Computed values

Compound	Space group	Case	Functional	Remark	E$_f$ [eV]
ordered Cd$_{0.5}$Hg$_{0.5}$S	I$\bar{4}$2d	neutral sulfur monovacancy (V$_{\mathrm{S}}$), relative to the pure elements, supercell of 32 atoms	hybrid DFT (HSE06)	doubtful: it includes the strain energy of another functional's geometry	1.89
Ga3BAs4	P1	neutral As-on-Ga antisite (site 2 of 3), 32-atom cell, from the pure elements	r2SCAN+D3(BJ)	doubtful: it includes the strain energy of another functional's geometry	2.58